Calculations on Mo6W3Nb [P21/m, monoclinic] with PET-OMAD-S (machine-learned potential) yield an atomic volume of 16 Å^3/atom.

With MACE-MPA-0 (machine-learned potential), we obtain for BiSr4Cs2SbO10 [C2/m, monoclinic] an atomic volume of 18 Å^3/atom.

With BEEF-vdW, we obtain for Nb2CoIr5 [I4/mmm] an atomic volume of 15 Å^3/atom.

Calculations on SnGeTe3 [P-31m, trigonal] with rev-vdW-DF2 yield an atomic volume of 32 Å^3/atom.

Calculations on LaY5Sb6 [C2/m] with r2SCAN yield an atomic volume of 31 Å^3/atom.

With PBEsol, we obtain for NbWO5 [C2/c] an atomic volume of 12 Å^3/atom.

Calculations on VCoSr2O6 [Fm-3m, cubic] with r2SCAN yield an atomic volume of 11 Å^3/atom.

Calculations on K2AsPH2 [P1, triclinic] with PET-MAD-S 1.6 (machine-learned potential) yield an atomic volume of 27 Å^3/atom.

Calculations on Be2RaP2 [I4/mmm, tetragonal] with HSE06 yield an atomic volume of 19 Å^3/atom.

Calculations on Cd5MgHg2Te8 [Pm, monoclinic] with PET-OMat-S (machine-learned potential) yield an atomic volume of 36 Å^3/atom.

With PBEsol, we obtain for Ag3Cu7 [P4/mmm] an atomic volume of 13 Å^3/atom.

With N12, we obtain for CuFe2Ti2Zr [I4mm, tetragonal] an atomic volume of 14 Å^3/atom.

Calculations on VTiS3 [P21/m, monoclinic] with r2SCAN yield an atomic volume of 17 Å^3/atom.

With PET-MAD-S 1.6 (machine-learned potential), we obtain for MoScC2 [P63/mmc, hexagonal] an atomic volume of 11 Å^3/atom.

With PET-OMat-S (machine-learned potential), we obtain for Al2V5 [C2/m, monoclinic] an atomic volume of 14 Å^3/atom.

Calculations on Pd4Ti [I4/m, tetragonal] with MEAM (force field) yield an atomic volume of 15 Å^3/atom.